DFT results

compound; functional; nearest Si neighbor distance at the minimum-energy binding site [Å]; adatom height at the lowest-energy site, relative to the outermost atom of the clean surface [Å]; Bader charge in the most favourable adsorption site [e]; abs(μ_spin) on the adatom (Hirshfeld, lowest site) [μB]
one adsorbed antimony atom on a dimerized Si(100)-(2×1) surface whose dimer atoms each carry a single hydrogen atom; r²SCAN+rVV10; 2.57; 0.48; -0.06; 0.75